When Sc$_2$TiSnO$_6$ in R$\bar{3}$ is calculated with r²SCAN+rVV10, the formation energy is -3.2 eV/atom.

When Sc4NbS8 in R-3m is calculated with r²SCAN, the formation energy is -1.8 eV/atom.

We ran r²SCAN on Tl3LuMg2Cd4Zn6Sc2S18 in P-3m1 (no spin) and found that its formation energy is -1.2 eV/atom.

We ran r²SCAN on Y$_2$MoN$_3$ in P2$_1$/m and found that its formation energy is -1.5 eV/atom.

When Hg2Zn3Te5 in P-4m2 is calculated with r²SCAN+rVV10, the formation energy is -0.4 eV/atom.

When MnNi$_2$Bi in Pmna is calculated with r²SCAN+rVV10, the formation energy is -0.1 eV/atom.

We ran r²SCAN on LiCo$_3$Ni$_4$H$_2$ in P$\bar{3}$m1 and found that its formation energy is 0.0 eV/atom.

We ran r²SCAN+rVV10 on TiO(NO$_3$)$_2$ in Cmc2$_1$ and found that its formation energy is -1.1 eV/atom.